{"compound": "LaO4V", "space_group": "I4_1/a", "system": "at 1.5 GPa", "method": "HSE06 hybrid DFT", "remark": "doubtful: it includes the strain energy of another functional's geometry", "relative enthalpy ΔH vs. the I41/amd polymorph [meV per atom]": 24.21}